First-principles data

## Ag3Rh3Ni6Al4 [Cm]
GGA-PBEsol results
mean radius of the first coordination shell around the nickel site: 2.642 angstrom

## Ni2AgS4 [P2/m]
r²SCAN results
mean radius of the first coordination shell around the nickel site: 2.259 angstrom